r²SCAN gives YNi₂Ga₃ (P6/mmm, No. 191) a G-modulus of 75.7 GPa, an E-modulus of 189 GPa, a Poisson's ratio ν of 0.25, a calculated density of 7.48 g/cc, a K of 126 GPa and an A^U of 0.06. r²SCAN predicts that Pd₆GeSi₂ (P-62m, No. 189) has a G-modulus of 42.3 GPa, an E-modulus of 118 GPa, a Poisson's ratio ν of 0.39, a calculated density of 9.78 g/cc, a K of 178 GPa and an A^U of 2.9. r2SCAN+rVV10 gives HfSbSe₄ (C2/m, No. 12) a G-modulus of 19.4 GPa, an E-modulus of 48.3 GPa, a Poisson's ratio ν of 0.25, a calculated density of 6.48 g/cc, a K of 25.0 GPa and an A^U of 3.7. r2SCAN+rVV10 predicts that BaTe₂ (C2/c, No. 15) has a G-modulus of 11.3 GPa, an E-modulus of 29.8 GPa, a Poisson's ratio ν of 0.32, a calculated density of 5.38 g/cc, a K of 26.7 GPa and an A^U of 2.2.